Computed values

Cu2InAlO4 [C2/m] by PBE+U (remark: doubtful) -> m_h* (harmonic average over directions) 2.708 mₑ
BaCaOSe [P4/mmm], at 1.5 GPa by PBE (remark: doubtful) -> m_h* (harmonic average over directions) 1.080 mₑ